We ran HSE06 on the (100) surface plane of NiAg₂Cu₄ (I4mm) (5.5 Å thin film) and found that its density of states within about 0.2 eV of the Fermi energy is 0.275 states/eV per atom. We ran r2SCAN on a Sb_P⁰ center (site 4 of 4) in ordered GaP₀.₈Sb₀.₂ (Cm) (supercell size: 30 atoms) and found that its average nearest-neighbor outward relaxation at the defect site is 0.192 Å and its maximum atomic displacement in the host lattice is 0.208 Å. When MgCd3Zn2Te4S2 (Cm) is calculated with HSE06, the heat of formation is -0.7 eV per atom. We ran HISS on an ultrathin sheet of Ti₂MnTe₆ (C2/m) (1L nanosheet) (remark: doubtful: this k-mesh is coarse for a metal) and found that its work function Φ is 5.2 eV. When Ag₃Cu (P4/mmm) is calculated with r2SCAN (remark: doubtful), the density of states within about 0.4 eV of the Fermi energy is 0.285 states/eV per atom. We ran rVV10 on an ultrathin sheet of CaMgP₂Se₆ (R3) (4-layer slab) and found that its cleavage energy Ecl is 0.3 J/m². When the (101) surface plane of RbCaCl₃ (P4/mbm) (4.4 Å thin film) is calculated with TASK (remark: doubtful), the theoretical smallest direct gap is 7.356 eV. We ran WC on a Vac_Ga⁰ center in a sheet of GaSF (supercell size: 48 atoms) (remark: doubtful) and found that its VBM depth below vacuum is 6.6 eV. When a Pb_P center (3-fold site) in MgP₂ (Cmce) (1 out of 48) is calculated with HSE06, the lattice constant a is 7.450 Å, the b is 8.381 Å, the lattice parameter c is 10.90 Å, the mean dopant–neighbour distance over the 2 closest atoms is 2.575 Å and the volume change per atom is 1.461 %. When a neutral O interstitial in HfZr3Sb2As2 (P3m1) (32-atom cell, from the pure elements) is calculated with rMS-RPBEl (remark: doubtful: it includes the strain energy of another functional's geometry), the formation energy is -1.6 eV. We ran WC on ordered Mg₁.₅Zn₀.₅In (P4/mmm) (remark: doubtful: it includes the strain energy of another functional's geometry) and found that its heat of formation is -0.1 eV per atom. We ran PBEsol on the (112̄0) surface plane of NiPtBi₂ (P3̄m1) (6.4 Å thin film) (remark: doubtful) and found that its density of states within about 0.2 eV of the Fermi energy is 0.675 states/eV per atom. We ran PET-MAD-S 1.6 (machine-learned potential) on ordered LaSi₀.₅Ge₀.₅ (P2₁/m) and found that its average volume per atom is 26 A^3/atom. When a Vac_O⁰ center (3-fold site) in ScBiRu₂O₆ (R3) (30-atom supercell, referenced to the pure elements) is calculated with HSE06 (remark: doubtful: it includes the strain energy of another functional's geometry), the formation energy is 4.0 eV. We ran r2SCAN on a Re_Nb center in fergusonite GdNbO₄ (1 out of 4) and found that its total spin moment ms of the cell is 30 Bohr magnetons and its largest atomic spin magnetic moment is 6.948 Bohr magnetons. We ran HSE06 on the (010) surface plane of beta-NaFeO2-type CdGeN₂ (13.7 Å thin film) and found that its mean nearest-neighbour distance is 1.925 Å, its separation of the film's two opposite outermost atomic planes is 12.61 Å and its minimum atomic pair distance r_min is 1.756 Å.